Calculated properties

At the BEEF-vdW on rev-vdW-DF2 geometries level, an ordered monolayer of the thiol C6H5F9S (R-SH → RS* + H*, R = 1H,1H,2H,2H-perfluorohexyl, H* on a surface anion) on uncovered (10-10) surface of hexagonal wurtzite-type ZnO (surface density 2.39 molecules per nm², 2 in each cell) (remark: this kind of calculation missed its lab check; such changes were mostly too negative) shows a change in work function on coating (the step in the vacuum level, with no band bending) of 0.01 eV. According to r²SCAN+rVV10, an M-phase (P21/c) ZrO2 (001) film with 6 layers of metal ions and vacuum on both sides (bare 2×1 supercell of 54 Å² with 2 In substituting for Zr and 1 O vacancy, dopants in cation layer 2 from the surface) (remark: not checked against measurements) has a mean change on doping in the bond vectors of cation layer 1 (counted from the face near the dopants) of 0.44 Å, a mean change on doping in the bond vectors of cation layer 2 (counted from the face near the dopants) of 0.37 Å, a mean change on doping in the bond vectors of cation layer 3 (counted from the face near the dopants) of 0.08 Å, a mean change on doping in the bond vectors of cation layer 4 (counted from the face near the dopants) of 0.03 Å, a mean change on doping in the bond vectors of cation layer 5 (counted from the face near the dopants) of 0.02 Å and a mean change on doping in the bond vectors of cation layer 6 (counted from the face near the dopants) of 0.01 Å. At the rev-vdW-DF2 level, SiI3OC(CH3)(CHC(CH3)(O)) adsorbed on Ni/Si-terminated NiSi(010) (axes b < a < c) (remark: this method missed its lab check on binding energies; a lower, chelated state may have been missed) shows a harmonic free energy of adsorption at 10 Pa (200 °C) of -1.22 eV, a harmonic free energy of adsorption at 10 Pa (300 °C) of -0.87 eV and a harmonic free energy of adsorption at 10 Pa (400 °C) of -0.53 eV. According to r²SCAN ΔSCF on HSE06+D3(BJ) geometries, a Si atom (bonded to 3 O at 1.62 to 1.66 Å and 1 Si at 2.35 Å; 1.6 Å from the defect's centre; 3.1 Å into the amorphous SiO2 from the interface) at an O vacancy (charge 0; 1.8 Å into the amorphous SiO2 from the interface) in a stack of amorphous SiO2 on monolayer MoS2 (remark: atoms' shifts narrowly missed their lab check; one small model of the interface; the frozen core made Si's shifts 12% too large in test molecules) has a core-level Si 2p binding-energy shift (relative to the mean line inside the amorphous SiO2 without the defect) of -0.89 eV. According to r²SCAN+rVV10 on r²SCAN geometries, the recoil ejection of Hf(OH) from the surface of amorphous HfO2 with 6.7 OH per nm² (kick along the outward normal to the group Hf(OH) as a whole, which has 5 Hf-O bonds to the surface and whose Hf lies 3.64 Å below the highest atom, 1.19 nm² cell at 0 K) (remark: not checked against measurements; a learned potential made the glass) has a frozen-atom removal energy (to take neutral Hf(OH) far away with every atom frozen) of 20.29 eV. At the PBEsol on HSE06 geometries level, the magnesium–magnesium complex (Mg_Si–Mg_Si) in 4H-SiC (4H polytype, charge -1, spin 3/2, on the hexagonal site of Si and the quasi-cubic site of Si, about C1 symmetry, nucleus: C with 2 Si at 1.80 Å and 2 Mg at 2.07 to 2.09 Å, with the most spin) shows an isotropic ¹³C hyperfine coupling a of 12.6 MHz, an axial ¹³C hyperfine coupling b (A∥ = a + 2b) of 12.6 MHz and a net spin on the atom (in its Voronoi cell) of 0.561 electrons. According to harmonic transition-state theory on r²SCAN+rVV10//rev-vdW-DF2, WO2Cl2* → WOCl2* + O* on H-precovered, Si-terminated tetragonal WSi2(112) (7.2 H/nm²) (lateral cell area: 1.24 nm²) (remark: the same calculation in rev-vdW-DF2 missed its lab check on clean surfaces' barriers; the layer rearranges into a higher form than its reference, and a lower one may exist; may be too fast, as any rise to the separated fragments isn't counted) has a log10 of the forward rate constant in s⁻¹ (200 °C) of 1.8, a log10 of the forward rate constant in s⁻¹ (300 °C) of 3.7 and a log10 of the forward rate constant in s⁻¹ (400 °C) of 5.0. According to optB88-vdW//rev-vdW-DF2, the reaction H2O2* → 2 OH* on Rh(111) precovered with 2.5 Me-amd per nm² (1.57 nm² cell, Me-amd: N,N'-dimethylacetamidinate) (remark: the same calculation in rev-vdW-DF2 missed its lab check on clean surfaces' barriers) has an activation barrier from the adsorbed reactant of 0.05 eV and a reverse activation barrier from the separately adsorbed products of 2.77 eV. At the transition-state theory on r²SCAN+rVV10 level, the reaction Hf-O + HCl → Hf-Cl + H-O of one molecule with one Hf-O bond in a-Hf2Si2O5N2 (at one 2.02 Å bond picked for a low transition state, with the attacked Hf bonded to 3 O and 2 N, and the leaving O to 1 Si and 1 Hf at an angle of 104° to the bond) (remark: not checked against measurements; a learned potential made the glass; may be several orders of magnitude too high; the search is unsure in glasses with a metal; the attacked bond doesn't fully break; no tunnelling or back reaction) shows a log10 of the rate constant in s⁻¹ (once the molecule is beside the bond, 25 °C) of 12.1 and a log10 of the rate per bond in s⁻¹ (in equilibrium with the gas at 1 bar, 25 °C) of 1.5. At the rev-vdW-DF2 level, Al(N(CH3)2)Cl adsorbed on Al/Ru-terminated RuAl(110) shows a shortest bond from adsorbate Al to surface Ru of 2.41 Å, a shortest bond from adsorbate Al to surface Al of 2.96 Å, a shortest bond from adsorbate N to surface Ru of 2.23 Å, a Al-N bond length within the adsorbate of 1.91 Å, a C-N bond length within the adsorbate of 1.48 Å and a Al-Cl bond length within the adsorbate of 2.14 Å. According to HSE, a Si atom (bonded to 3 C at 1.77 to 1.80 Å; 2.9 Å from the defect's centre; 1.3 Å into the 4H-SiC from the interface at the Si face (0001) of 4H-SiC) at interstitial H (charge +1; 1.1 Å into the amorphous SiO2 from the interface at the Si face (0001) of 4H-SiC) in a stack of SiO2 on the polar planes of SiC (4H polytype) (remark: one small model of the interface) has an intrinsic-atomic-orbital (IAO) charge of Si (ground state) of 1.19 e. At the HSE06 on r²SCAN geometries level, an In atom (neighbours O at 2.08, 2.14, 2.14, 2.19, 2.26 and 2.33 Å; nearest metal Zn at 3.04 Å; 3.87 Å from the defect) at an O vacancy with one H 3.1 Å away (charge 0; as H on metal; the missing O was bonded to 3 In and 1 Zn; the metals nearest to the vacant site are In at 1.8 Å, In at 2.2 Å, In at 2.2 Å, In at 3.4 Å and In at 3.5 Å) in non-crystalline In-Zn oxide of metal composition In:Zn = 2:1 (remark: not checked against measurements; a learned potential made the glass; the structure isn't a minimum in HSE06; this method's Ga and In couplings were 30 to 70% too small in two measured radicals; the isotropic part lacks core polarization; this form is never the stable one in HSE06) shows an isotropic ¹¹⁵In hyperfine coupling of -30.9 MHz, a principal ¹¹⁵In hyperfine value (smallest in size) of -30.4 MHz, a principal ¹¹⁵In hyperfine value (middle in size) of -30.9 MHz and a principal ¹¹⁵In hyperfine value (largest in size) of -31.4 MHz.